First-principles data

According to r²SCAN, Hf2Ti3Bi2 [C2/m] has a G-modulus of 49.3 GPa, a Young's modulus of 126 GPa, a Poisson's ratio of 0.28, a ρ_calc of 10.2 g/cm³, a bulk modulus of 95.5 GPa and a universal anisotropy of 1.1.
According to r²SCAN, ScCoSi₃ [Cmmm] has a G-modulus of 79.5 GPa, a Young's modulus of 200 GPa, a Poisson's ratio of 0.26, a ρ_calc of 4.15 g/cm³, a bulk modulus of 136 GPa and a universal anisotropy of 0.22.